Simulation summary

Task: estimate the r2SCAN with spin-orbit coupling in second variation result for tetragonal YFeOs in P4122.
Answer: orbital moment m_L of the most magnetic atom calculated with r²SCAN 0.080 μ_B

Q: What does r2SCAN with spin-orbit coupling in second variation give for tetragonal FeCu in P4/mmm?
A: The orbital moment m_L of the most magnetic atom calculated with r²SCAN is 0.047 μ_B.